Au₄Bi₂GaIn (space group P2/m, #10) was studied in DFT (r2SCAN), where its wavelength at the reflectance minimum equals 520 nm and its R at the reflectance dip equals 72 %.
Within DFT (r2SCAN), Au₂Ba₈InPd (space group P2/m, #10) is found to have a resistivity–mean free path product along the worst axis of 46.0 ×10⁻¹⁶ Ω m².